Calculated properties

Formula & Case & Theory & Remark & Minimum Ga–As bond length [Å] & max. Ga-As bond distance [Å] & Ga(surface)-F(adsorbate) bond distance [Å] \\
\hline
bare In0.5Ga0.5As(110) surface & surface Ga atom (bonded to 3 As, and to F of the adsorbate; 0.5 Å below the adsorbate-free surface's top heavy atom) beside reacted SF6 (split into F3S (with no bond to the surface), F (on In), F (on As) and F (on Ga)), at a coverage of 0.69/nm² & r²SCAN+rVV10 & the alloy is an ordered stand-in; other products may be lower & 2.43 & 2.52 & 1.87 \\